Computed values

| crystal | symmetry | theory | result |
|---|---|---|---|
| zinc-blende Si₀.₅Ge₀.₅ | - | r2SCAN meta-GGA | shear modulus (Hill average) 63.12 GPa; Young's modulus (Hill average) 152.2 GPa; elastic constant C11 149.4 GPa; elastic constant C12 54.36 GPa; elastic constant C44 76.33 GPa |
| Li₂CdGeSe₄ | I-42m | DFT (PBE) | shear modulus (Hill average) 14.49 GPa; Young's modulus (Hill average) 37.98 GPa; elastic constant C11 50.36 GPa; elastic constant C12 32.33 GPa; elastic constant C13 25.24 GPa |
| Mo3InTe3 | P63/m | PET-OMAD-S (machine-learned potential) | shear modulus (Hill average) 23.04 GPa; Young's modulus (Hill average) 57.32 GPa; elastic constant C11 46.19 GPa; elastic constant C12 20.06 GPa; elastic constant C13 18.79 GPa; elastic constant C33 176.8 GPa |
| ZrSnS₄ | Imma | MACE-MPA-0 (machine-learned potential) | shear modulus (Hill average) 22.74 GPa; Young's modulus (Hill average) 57.28 GPa |